{"formula": "NbAg₄", "sg": "I4/m, No. 87", "case": "biaxially strained by -3% in the (001) plane, cell otherwise fixed", "xc": "r2SCAN meta-GGA", "remark": "without LO-TO splitting", "highest-frequency Γ mode without LO–TO splitting [cm-1]": 208}
{"formula": "CsOsF₆", "sg": "R-3m, No. 166", "case": "[1-100]–[11-20] shear strain: +1.2%", "xc": "PBEsol+SOC", "maximum local spin moment [μB]": 2.024, "maximum absolute site-resolved orbital moment m_orb [μB]": 0.146}
{"formula": "Zn₆S₄SeTe", "sg": "P3m1, No. 156", "xc": "DFT (PBEsol)", "bulk modulus B0 [GPa]": 69}
{"formula": "NBrCl", "sg": "P-1, No. 2", "case": "ε_biax = +1.6% in the (100) plane", "xc": "evGW@r²SCAN", "calculated bandgap [eV]": 5.5}
{"formula": "MgSc3Ag2", "sg": "P4/mmm", "xc": "WC", "D(E) averaged from about 0.2 eV below to about 0.2 eV above EF [states/eV per atom]": 1.022}
{"formula": "Na3La3S3Te2Se", "sg": "Cm", "xc": "r2SCAN meta-GGA", "average Na-site bond length (6 nearest neighbors) [angstrom]": 3.129}
{"formula": "Cs₂HgClBr₃", "sg": "Immm, No. 71", "case": "ε_biax = -1% in the (100) plane", "xc": "DFT (PBEsol)", "minimum optical phonon frequency ω_min at the Γ point (imaginary modes negative) [cm-1]": 27.63, "average ε∞": 3.829, "long-wavelength refractive index n∞ averaged over polarisation directions": 1.957}
{"formula": "Na₆H₄IBr", "sg": "C2/m, No. 12", "xc": "HSE06 hybrid DFT", "remark": "doubtful", "electron effective mass m* [m_0]": 0.52}
{"formula": "Sc₂Ni₂Te", "sg": "P-6m2, No. 187", "case": "with the lattice vectors of Y₂Ni₂Te", "xc": "HSE06 hybrid DFT", "D(E) averaged from about 0.2 eV below to about 0.2 eV above EF [states/eV per atom]": 0.552, "electron spin polarization in an energy window around EF [%]": 27.64, "maximum local spin moment [μB]": 0.628}
{"formula": "Cs4In4PoTe3", "sg": "I4mm", "xc": "DFT (PBEsol)", "remark": "without LO-TO splitting", "highest-frequency Γ mode without LO–TO splitting [cm-1]": 109}
{"formula": "HfZrNbN3", "sg": "P-6m2", "xc": "HSE06 hybrid DFT", "calculated bandgap [eV]": 0.0}
{"formula": "LaCaPtAl", "sg": "R3m", "xc": "DFT (PBEsol)", "D(E) averaged from about 0.2 eV below to about 0.2 eV above EF [states/eV per atom]": 1.104, "G_VRH [GPa]": 7.49, "Young's modulus (Voigt–Reuss–Hill average) [GPa]": 20.49, "elastic constant C11 [GPa]": 68.65, "elastic constant C12 [GPa]": 47.10, "elastic constant C13 [GPa]": 18.19}
{"formula": "Ti2RhPtAl2", "sg": "P-6m2", "xc": "DFT (PBEsol)", "V/N [Å3/atom]": 15}
{"formula": "ZrTiV4Mo6", "sg": "C2/m", "xc": "optB88-vdW", "D(E) averaged from about 0.4 eV below to about 0.4 eV above EF [states/eV per atom]": 1.059}
{"formula": "LaAuSn", "sg": "P6₃mc, No. 186", "xc": "r²SCAN+D3(BJ)", "remark": "doubtful: the average over energy may be far from the value at the Fermi level itself, and can even change the other way", "D(E) averaged from about 0.2 eV below to about 0.2 eV above EF [states/eV per atom]": 0.221}
{"formula": "CdHg3S4", "sg": "P-43m", "xc": "HSE03", "calculated bandgap [eV]": 0.6}
{"formula": "SrPb5Te6", "sg": "C2/m", "case": "on the lattice of SrCa5Te6", "xc": "r2SCAN meta-GGA", "calculated lowest direct bandgap [eV]": 1.322}
{"formula": "LaZr₂Ir₂", "sg": "I4/mmm, No. 139", "case": "under 2 GPa pressure", "xc": "r2SCAN meta-GGA", "remark": "without LO-TO splitting", "highest-frequency Γ mode without LO–TO splitting [cm-1]": 231}
{"formula": "MgGa₂S₃Se", "sg": "P1, No. 1", "xc": "HSE06 hybrid DFT", "electron effective mass m* [m_0]": 0.25}
{"formula": "AlPbP", "sg": "P3m1", "xc": "PET-OMat-S (machine-learned potential)", "remark": "without LO-TO splitting", "highest-frequency Γ mode without LO–TO splitting [cm-1]": 441}
{"formula": "ordered Sn₀.₃Ge₀.₁Si₀.₆", "sg": "R3m, No. 160", "case": "[0001]–[11-20] shear strain: +3.38%", "xc": "DFT (PBEsol)", "remark": "without LO-TO splitting", "highest-frequency Γ mode without LO–TO splitting [cm-1]": 453}
{"formula": "Ti3In", "sg": "Pmmn", "xc": "vdW-DF", "D(E) averaged from about 0.2 eV below to about 0.2 eV above EF [states/eV per atom]": 0.943}
{"formula": "V₃W₅", "sg": "Im-3m, No. 229", "xc": "DFT-LDA", "bulk modulus B0 [GPa]": 292}
{"formula": "Sr₆PbO₈", "sg": "Fm-3m, No. 225", "xc": "DFT-LDA", "calculated bandgap [eV]": 1.7}